{"formula": "scandium uranium oxide (ScUO₄)", "sg": "C2/c", "xc": "HSE06", "computed minimum direct band gap [eV]": 2.70}
{"formula": "PdTeS", "sg": "P21", "xc": "r2SCAN+rVV10", "formation energy per atom [eV per atom]": -0.3}
{"formula": "CsTaB₂O₆", "sg": "Amm2", "xc": "PBEsol", "total magnetic moment per atom [μB per atom]": 0.0}
{"formula": "Tl₂SnAs₂S₆", "sg": "P3̄", "xc": "PBE", "total magnetic moment per atom [μB per atom]": 0.0}
{"formula": "nickel zinc boride (Ni₉Zn₇B₄)", "sg": "Pm", "xc": "r2SCAN", "computed E_g [eV]": 0.0}
{"formula": "potassium iron fluoride (KFeF₃)", "sg": "C2/m", "xc": "r2SCAN", "largest atomic magnetic moment [μB]": 3.45, "net magnetization [T]": 0.33, "E(lowest non-FM order) − E(FM) [meV per magnetic atom]": -27, "measured": "KFeF3 (perovskite, Pm-3m): ordered moment 4.4 μB (for Fe, neutron diffraction)"}
{"formula": "Na₈O(O₂)(OH)₄", "sg": "C2/m", "xc": "r2SCAN+rVV10", "density [g/cm³]": 2.35, "E_hull (compound itself excluded from the hull) [meV per atom]": 41, "cohesive energy per atom [eV per atom]": 3.38}
{"formula": "tungsten fluoride (WF₃)", "sg": "Pm3̄m", "xc": "r2SCAN+U+rVV10", "largest atomic magnetic moment [μB]": 1.49, "net magnetization [T]": 0.00, "E(lowest non-FM order) − E(FM) [meV per magnetic atom]": -113.5}